DFT results

Compound, Space group, System, Functional, Remark, Minimum In–O interatomic distance in charge state -3 [Å], "In displacement from the ideal lattice site, charge state -3 [Å]"
ZrSiO4, I41/amd, In on Si's site, r2SCAN, this charge state isn't settled, 2.06, 0.72